First-principles data

CaGa4O7 [C2/c]; r2SCAN; mass density: 4.41 g/cc; E_hull (compound itself excluded from the hull): -2 meV atom⁻¹; cohesive energy (E_coh): 5.08 eV per atom
Fd-3m MgRh2O4 (100) on a Pnnm RuAs2 (101) substrate; r²SCAN+rVV10; interfacial work of separation: 2.44 J/m²; shortest nearest-neighbour distance across the interface: 1.84 angstrom; interface dipole Δ: 0.741 eV
Y5Ge3 on Si(001); r²SCAN with HSE06 band edges; n-type SBH: 0.0582 eV; p-type SBH: 1.06 eV
I4/mcm W2B (101) on a P63/mmc Dy (10-10) substrate; r²SCAN+rVV10; interfacial work of separation: 3.73 J/m²; shortest nearest-neighbour distance across the interface: 2.52 angstrom; contact potential difference Φ(film) − Φ(substrate): 0.950 eV
P63mc AlN (11-20) contacted by Pm-3m PdCu3 (100); r²SCAN+rVV10 with HSE06 band edges (remark: this method failed a lab check: a barrier's change between two metals on one substrate); n-type SBH: 3.01 eV; p-type SBH: 2.63 eV
Fm-3m LaS (100) on a Fm-3m CaSe (100) substrate; r²SCAN+rVV10; shortest nearest-neighbour distance across the interface: 2.87 angstrom; interface dipole Δ: -0.587 eV
P63/mmc Mg (0001) on a F-43m CdTe (110) substrate; r²SCAN+rVV10; shortest nearest-neighbour distance across the interface: 2.75 angstrom; interface dipole Δ: -0.432 eV
Cmcm Pd3Te2 (010) on an Ia-3 La2O3 (110) substrate; r²SCAN+rVV10 (remark: this method failed a lab check: work of separation); interfacial work of separation: 0.936 J/m²
Fm-3m CsF (100) contacted by Pm-3m SrMg (100), lattice match 2; r²SCAN+rVV10 with HSE06 band edges (remark: this method failed a lab check: a barrier's change between two metals on one substrate); n-type SBH: 0.680 eV; p-type SBH: 6.67 eV
R-3c InF3 (01-12) on a F-43m ZnSe (110) substrate; r²SCAN+rVV10; interfacial work of separation: 0.615 J/m²; shortest nearest-neighbour distance across the interface: 1.96 angstrom; interface dipole Δ: -0.0731 eV
Ibam SiS2(110) on R-3m CdCN2(11-20), fit 3; r²SCAN+rVV10 with HSE06 band edges; VBO (film − the substrate): -1.76 eV; CBO (film − the substrate): -1.48 eV
Cd2Ge2As3N (10-1) surface [C2]; r2SCAN; E_surf: 0.63 J/m²
R3m MoS2(0001) on R-3m KDyS2(0001); r²SCAN+rVV10; interfacial work of separation: 0.297 J/m²; shortest nearest-neighbour distance across the interface: 3.22 angstrom; interface dipole Δ: 2.56 eV
R-3 NiTiO3 (0001)/F-43m InAs (111)A heterojunction; r²SCAN+rVV10 with HSE06 band edges; VBO (film − the substrate): -2.59 eV; CBO (film − the substrate): 1.29 eV
I41/amd Sn (101) on a Pm-3m HoMg (110) substrate; r²SCAN+rVV10; interfacial work of separation: 2.11 J/m²; shortest nearest-neighbour distance across the interface: 2.89 angstrom; contact potential difference Φ(film) − Φ(substrate): 0.333 eV
Cmcm CrB (010) on a Fm-3m Cu (100) substrate, lattice match 3; r²SCAN+rVV10; interfacial work of separation: 3.57 J/m²; shortest nearest-neighbour distance across the interface: 1.97 angstrom; contact potential difference Φ(film) − Φ(substrate): 0.408 eV